Calculated properties

Q: What does DFT-r2SCAN give for Mg4ZnCd3Te8 [R3m] (remark: doubtful: it includes the strain energy of another functional's geometry)?
A: The energy of mixing from MgCdTe2 and MgZnTe2 in the R3m structure is 1.478 meV/atom.